Task: estimate the r2SCAN with semicore states result for an O atom (bonded to 2 In and 1 Ga at 1.82 to 2.13 Å) in a-InGaZnO<sub>4</sub> at a low density of 4.75 g/cm³ (defect-free, quenched sample 2) (remark: such values missed their lab check; a learned potential made the glass).
Answer: quadrupole coupling C_Q of ¹⁷O 4.56 MHz

Q: What does LAK on r2SCAN geometries give for an O atom (bonded to 3 In; 2.87 Å from the defect) at an O vacancy (charge +2; the missing O was bonded to 3 In; nearest metals In at 2.2 Å, In at 2.4 Å, In at 2.6 Å, In at 3.2 Å and In at 3.6 Å) in In<sub>2</sub>O<sub>3</sub> in the amorphous phase (remark: such values missed their lab check; a learned potential made the glass)?
A: The quadrupole coupling C_Q of ¹⁷O is 4.73 MHz.